| Formula | Method | Remark | Nearest-neighbor Pd distance at the saddle point of the minimum-barrier hop [angstrom] | Adatom height at the transition state of the easiest hop, relative to the clean surface's outermost atom [angstrom] | Bader charge in the transition state (TS) of the easiest hop [e] | Absolute Hirshfeld spin moment of the adatom at the saddle point of the easiest hop [μ_B] |
|---|---|---|---|---|---|---|
| single B adatom on the Pd(100) surface | GGA-PBEsol | the saddle lies beneath the surface | 1.91 | -0.56 | 0.55 | 0.00 |